Simulation summary

Task: estimate the r2SCAN result for Sr2PdAu3Ga4 (P-4m2).
Answer: width of the hyperbolic region 0.00 eV and average interband ε₂ between 800 and 2500 nm 44

Task: estimate the r2SCAN result for orthorhombic HfSTi₂ (Cmcm, orthorhombic).
Answer: G 88.0 GPa, elastic modulus 221 GPa, Poisson's ratio (μ) 0.26, mass density 7.90 g/cm^3, modulus of hydrostatic compression 150 GPa and universal anisotropy index A^U 0.15